Simulation summary

According to GGA-PBEsol, tetragonal Au₂ZnSiS₄ (#121) (remark: doubtful: the gap is so narrow that the bands may be inverted) has a harmonic mean of the directional hole effective masses of 0.168 m_0.
At the MS2 level, orthorhombic GaTaO₄ (gallium tantalate) (#65) shows a cell volume per atom of 10.9 Å³ per atom.
According to SevenNet-l3i5+D3(BJ) (machine-learned potential), monoclinic InSeF (#12) (remark: without LO-TO splitting) has a highest-frequency Γ mode without LO–TO splitting of 337 1/cm.
At the HSE06 level, tetragonal intermetallic LaRuIrGa₂ (#119) shows a C33 of 172.5 GPa, a C44 of 27.05 GPa, a VRH Poisson's ratio of 0.330, a longitudinal wave velocity of the polycrystalline aggregate of 4.249 km/s, a polycrystalline transverse sound velocity of 2.139 km/s and a Debye temperature (elastic) of 268.5 K.
According to HSE06+BSE, orthorhombic FrK₃Br₄ (francium potassium bromide) (#65) has a BSE refractive index at 589 nm of 1.804.
According to MACE-MPA-0+D3(BJ) (machine-learned potential), monoclinic In₂TeS₄ (#12) has a lowest q = 0 optical phonon frequency ν_opt (minus sign if imaginary) of 26.81 1/cm.
When SnSe2 (P-3m1) at ambient pressure is measured, the band gap is 1.02 eV. At the vdW-DF3-opt1 level, SnSe2 (R-3m) (at 1.5 GPa) shows a calculated bandgap energy of 0.00 eV.
At the GW (G0W0 from HSE06) level, trigonal MgHg₂ZnTe₄ (magnesium mercury zinc telluride) (#156) shows a calculated bandgap energy of 1.03 eV.